We ran r²SCAN on C_Si near the nitrided SiO2/4H-SiC(11-20) heterointerface (0.9 Å into the 4H-SiC from interface 1, at a site bonded to 1 C + 2 N + 1 O) (remark: one site in one model; shallow levels aren't counted) and found that its stable charge state q for all Fermi levels in the 4H-SiC gap is 0.00 e.